Calculated properties

low-cristobalite SiO2(101) (single-silanol coverage: 4.9 nm⁻²), band of the Si-O stretch of OH bonded to Hf and Si (one mode per cell) at the reacting site after the step Hf-O-H* + Ti(OMe)4 → Hf-O-Ti(OMe)3* + MeOH (earlier: HfCl4 binds at O-H and loses Cl as HCl, then H2O replaces the grafted group's Cl with OH, releasing HCl (three times)), 1.6 nm² cell / r2SCAN+rVV10 (remark: not checked against measurements; the product may have lower forms) / surface-normal component of the infrared intensity per cell: 47 km/mol